DFT results

- silver metaborate (C2/c): N12 mean electronic relative permittivity 3.447, long-wavelength refractive index (mean over directions) 1.857
- MgAs2 (Pna21): DFT (PBEsol) mean electronic relative permittivity 9.402, long-wavelength refractive index (mean over directions) 3.066
- AgSrSbSe3 (P21/m): DFT (r2SCAN) (remark: doubtful) mean electronic relative permittivity 9.604, long-wavelength refractive index (mean over directions) 3.099
- Cu3Fr3Sb2 (R-3m): DFT (PBEsol) (remark: doubtful) mean electronic relative permittivity 8.091, long-wavelength refractive index (mean over directions) 2.844
- KCs5H4F2 (C2/m): DFT (PBEsol) mean electronic relative permittivity 2.920, long-wavelength refractive index (mean over directions) 1.709
- strontium orthosilicate (Fddd): DFT (PBEsol) mean electronic relative permittivity 3.129, long-wavelength refractive index (mean over directions) 1.769 [measured: Sr2SiO4 (phase not stated): refractive index = 1.722 (at 656.3 nm, least principal value)]
- Pb2TeO5 (C2/m): DFT (r2SCAN) mean electronic relative permittivity 4.444, long-wavelength refractive index (mean over directions) 2.108
- chalcopyrite CdSiAs2 (I-42d): DFT (r2SCAN) (remark: doubtful) mean electronic relative permittivity 11.41, long-wavelength refractive index (mean over directions) 3.379 [measured: electronic permittivity = 11.6 (in the basal plane)]
- BaSrAl4O8 (P1): GAM mean electronic relative permittivity 2.858, long-wavelength refractive index (mean over directions) 1.691
- K2H4CdCr2O10 (P-1): N12 mean electronic relative permittivity 2.872, long-wavelength refractive index (mean over directions) 1.695
- AgBaSbSe3 (P21/m): DFT (r2SCAN) (remark: doubtful) mean electronic relative permittivity 9.369, long-wavelength refractive index (mean over directions) 3.061
- SnMgGe2O7 (C2): r2SCAN+D3(BJ)-ATM mean electronic relative permittivity 3.324, long-wavelength refractive index (mean over directions) 1.823
- CsCuZnSe2 (Cmme): DFT (PBEsol) mean electronic relative permittivity 5.889, long-wavelength refractive index (mean over directions) 2.427
- HfZnLi2S4 (P-42m): DFT (PBEsol) mean electronic relative permittivity 4.944, long-wavelength refractive index (mean over directions) 2.224, birefringence (extraordinary less ordinary index) -0.183
- CdPb2S3 (Immm): DFT (PBEsol) (remark: doubtful) mean electronic relative permittivity 14.47, long-wavelength refractive index (mean over directions) 3.804
- Zr2N2O (I4/mmm): GAM mean electronic relative permittivity 5.825, long-wavelength refractive index (mean over directions) 2.414, birefringence (extraordinary less ordinary index) -0.446